reaction CO* → C* + O* on Mo(110) precovered with 2.3 acac per nm², 1.75 nm² cell, acac: acetylacetonate / r²SCAN+rVV10//rev-vdW-DF2 (remark: the same calculation in rev-vdW-DF2 missed its lab check on clean surfaces' barriers; the layer has a lower arrangement that the search missed) / activation barrier from the adsorbed reactant 0.92 eV / reverse activation barrier from the separately adsorbed products 2.97 eV
surface reaction Ru(CH₃)(CO)₂_ads → Ru(CO)₂_ads + CH₃_ads over Ru(0001) / optB88-vdW//rev-vdW-DF2 (remark: the same calculation in rev-vdW-DF2 missed its lab check; a ligand is bound by another atom than usual) / activation barrier from the adsorbed reactant 0.32 eV